First-principles data

We ran DFT (r2SCAN) on the Sr-Cu-Sn compound Sr2Cu2Sn (space group C2/c) and found that its NN Cu–Cu separation is 2.52 Å, its Cu–Sn nearest-neighbor distance is 2.81 Å and its Sr–Cu nearest-neighbor distance is 3.19 Å.
We ran r2SCAN+rVV10 on the potassium promethium holmium telluride K2PmHoTe4 (space group P2/m) and found that its Ho–Te nearest-neighbor distance is 3.09 Å, its Pm–Te nearest-neighbor distance is 3.15 Å and its K–Te nearest-neighbor distance is 3.45 Å.
When Sr2AlPaO6 (space group P21/c) is calculated with DFT (r2SCAN), the Al–O nearest-neighbor distance is 1.93 Å, the Pa–O nearest-neighbor distance is 2.17 Å and the Sr–O nearest-neighbor distance is 2.57 Å.
When the thallium iron sulfide TlFe2S2 (space group Cmcm) is calculated with DFT (r2SCAN), the Fe–S nearest-neighbor distance is 2.34 Å and the Tl–S nearest-neighbor distance is 3.24 Å.
We ran DFT (r2SCAN) on the rubidium copper uranium sulfide Rb2Cu2US4 (space group C2/m) and found that its Cu–S nearest-neighbor distance is 2.32 Å, its U–S nearest-neighbor distance is 2.71 Å and its Rb–S nearest-neighbor distance is 3.32 Å.
When the V-Ga-Al compound V5Ga5Al2 (space group C2/m) is calculated with DFT (r2SCAN), the NN V–V separation is 2.59 Å, the V–Ga nearest-neighbor distance is 2.60 Å, the V–Al nearest-neighbor distance is 2.62 Å and the Ga–Al nearest-neighbor distance is 2.63 Å.
When the Ca-Cu-Zn compound Ca3CuZn2 (space group Pnma) is calculated with DFT (r2SCAN), the Cu–Zn nearest-neighbor distance is 2.52 Å and the Ca–Cu nearest-neighbor distance is 3.00 Å.
We ran DFT (r2SCAN) on Co2GeP (space group P21/c) and found that its Co–P nearest-neighbor distance is 2.17 Å and its Co–Ge nearest-neighbor distance is 2.31 Å.